First-principles data

Compound; Symmetry; Theory; Formation energy per atom [eV atom⁻¹]
Nb3Te; Pm-3n; r2SCAN; -0.23
orthorhombic KFeF₄; #25; HSE06; -2.75